formula & symmetry & case & method & remark & result \\
\hline
zinc-blende GaAs & F-43m & As on Ga's site next to a vacancy of Ga, charge 0, spin 1/2, about C1 symmetry, nucleus: As with 4 Ga at 2.45 to 2.47 Å, 4.05 Å from the atom with the most spin & PBEsol on HSE06 geometries & probably depends on the cell's size; the isotropic part lacks core polarization; in a test radical the isotropic part was over 25% off the all-electron value & A_iso(⁷⁵As) 16.0 MHz; axial hyperfine interaction parameter b for ⁷⁵As (where A∥ = a + 2b) 13.9 MHz \\
Al3V & I4/mmm & interstitial O next to a vacancy of Al, vacancy on the 2b Al site, D022 structure & DFT (PBEsol) & not checked against measurements; it's magnetic in only some functionals & relative formation energy of O (most stable site = 0) under extreme Al-rich conditions, at which a native defect forms at no energy cost 3.23 eV; relative formation energy of O (most stable site = 0) under extreme V-rich conditions, at which a native defect forms at no energy cost 0.84 eV; formation energy relative to the most stable O site, at the midpoint of the chemical potential range 1.73 eV \\
fluorine interstitial (F_i) in amorphous In-Zn oxide with In:Zn = 1:2 & - & mean over sites & r²SCAN + transition-state theory & a learned potential made the glass; not checked against measurements; a lower hop is often missed; one hop doesn't show how mobile it is & log10 Γ for the lowest-barrier hop of F to another site, Γ in s⁻¹, q = -1, 100 °C -0.2; log10 Γ for the lowest-barrier hop of F to another site, Γ in s⁻¹, q = -1, 250 °C 3.6; log10 Γ for the lowest-barrier hop of F to another site, Γ in s⁻¹, q = -1, 400 °C 5.7 \\
second transition state in the aqueous oxidation of the Si-Si bond of SiF3-SiH3 (a cluster model of silicon) by H2O2 with NH3 & - & 3 further explicit waters, etchant at 1 mol/L, its parts already together, multistep oxidation; at this point: H transfer & B3LYP-D4/C-PCM & - & Si-Si bond distance (bond to the leaving group) 2.353 Å; imaginary frequency magnitude 588 cm⁻¹ \\
amorphous phase of In-Ga-Zn-O with 1:2:1 cation stoichiometry & - & Ga atom (bonded to 4 O; 2.96 Å from the defect) at interstitial H (charge -1; as a hydroxyl; nearest metals Ga at 2.4 Å, Ga at 2.4 Å, In at 2.8 Å, Ga at 2.9 Å and Ga at 3.0 Å) & LAK on r²SCAN geometries & such values missed their lab check; a learned potential made the glass; it may ionize in a larger cell; metals trap two of the electrons, and in HSE06 such forms are almost never as stable as charge +1; includes a lasting rearrangement of the glass; the sign means little, as η is near 1 & quadrupole interaction constant C_Q of the ⁷¹Ga nucleus 13.9 MHz \\
β-Ga2O3 & - & Li_Ga–N_O pair, charge +3, at a 4-fold site of Ga and a 3-fold site of O, C1 symmetry, local vibrational mode: the 2nd highest of 3, mainly a stretch of O-N & r2SCAN meta-GGA & - & fraction of the mode's kinetic energy localized on the defect's N atom 0.62; normalized kinetic energy distribution (KED) weight in the mode for a neighboring O atom 1.26 Å away from the defect's N 0.37 \\
GaN(10-10) with 1 ML of NH2 on Ga and 1 ML of H on N (1 ML = one per top-layer atom of that element) & - & Ga atom (in C2H6Ga; bonded to 2 C, and to 2 N of the surface) of the adsorbed product of the step N-H* + GaMe3 → N-GaMe2* + CH4, coverage 1.01 per nm² & HSE06 ΔSCF on r²SCAN+rVV10 geometries & its lab check passed, but had no case like this; its calibration, in a metal, may not carry over; the product may have lower forms & Ga 2p3/2 core-level binding energy (CLBE, from the surface's pre-adsorption vacuum level, aligned to one measured peak) 1121.02 eV \\
near-interface oxygen vacancy in a-Al2O3/a-SiO2 & - & 2.6 Å into the amorphous Al2O3 from interface 1 & HSE06 hybrid DFT & one site in one model; a nearby site is lower; a lower state of another sort isn't counted; a lower structure may be missing; this method missed its lab check & (+2/+1) charge transition level above the VBM of amorphous Al2O3 2.83 eV \\
pristine (0001) facet of hexagonal-phase La2O3 & - & C atom (bonded to 3 H and C; one of 2 alike) of intact adsorbed acetylacetone (enol), coverage 0.83 per nm² & r²SCAN ΔSCF on r²SCAN+rVV10 geometries & its lab check passed, but had no case like this; at best metastable, as a reacted form is lower; a little less sure, as it converged slowly & C 1s core-level binding energy (CLBE, from the surface's pre-adsorption vacuum level, aligned to one measured peak) 289.46 eV \\
shorted capacitor of wurtzite Al0.67Sc0.33N (0001) on W(110) and under Al(111) & - & 8 cation planes thick, ordered alloy with zigzag chains of the rarer cation, bcc W and fcc Al strained to fit the film, abrupt single-domain model & PBEsol on r²SCAN+rVV10 geometries & not checked against measurements; an electrode reconstructed & change in mean electron barrier of both interfaces on polarization reversal (Pup − P_down) -0.23 eV; Eup − E_down per unit area 0.25 J/m² \\
Ru(Me-amd)2(CO)2 adsorbed on Ru(0001) precovered with 4.4 C2H5 per nm² & - & 1.59 nm² cell, Me-amd: N,N'-dimethylacetamidinate & optB88-vdW//rev-vdW-DF2 & the same calculation in rev-vdW-DF2 missed its lab check on clean surfaces; the layer rearranges into a higher form than its reference, and a lower one may exist; the search may have missed a lower arrangement of the layer & adsorption energy, with more negative values meaning stronger binding -2.20 eV \\
gaseous Zr(OiPr)3 & - & name: triisopropoxozirconium & G0W0@ωB97X-D3(BJ)//ωB97X-D3(BJ) & not checked against measurements & electron binding energy of occupied level 1, numbered downward from the highest with degenerate levels taken together 5.9 eV; electron binding energy of occupied level 2, numbered downward from the highest with degenerate levels taken together 9.9 eV; electron binding energy of occupied level 3, numbered downward from the highest with degenerate levels taken together 10.0 eV; electron binding energy of occupied level 4, numbered downward from the highest with degenerate levels taken together 10.4 eV; electron binding energy of occupied level 5, numbered downward from the highest with degenerate levels taken together 12.8 eV; electron binding energy of occupied level 6, numbered downward from the highest with degenerate levels taken together 13.4 eV \\